Calculated properties

Q: What does VASP (PBEsol) give for aluminum-doped 4H-SiC with a doping concentration of 10^20.35 cm⁻³, grown at 2000 °C and anion share 1?
A: The base-10 logarithm of the hole concentration per cm³ is 20.35, the acceptor level EA is 0.160 eV and the supersaturation (μ − μ_sat) is -0.164 eV.